- hexagonal GaKSi [#194]: G0W0@r2SCAN (with r2SCAN's spin-orbit coupling added) calculated least direct gap by G0W0 with spin-orbit coupling 0.98 eV, calculated excess of the least direct gap over the band gap by G0W0 with spin-orbit coupling 0.26 eV
- rhombohedral LuRbTe2 [#166]: G0W0@r2SCAN (with r2SCAN's spin-orbit coupling added) calculated least direct gap by G0W0 with spin-orbit coupling 3.28 eV, calculated excess of the least direct gap over the band gap by G0W0 with spin-orbit coupling 0.86 eV